Calculated properties

α-In2Se3 monolayer, at +4% biaxial strain, in a form with sixfold metals and the middle anion off-centre, on the polar form's lattice
functional: PBEsol
remark: not checked against measurements
energy relative to the polar form: 98.64 meV per 5-atom cell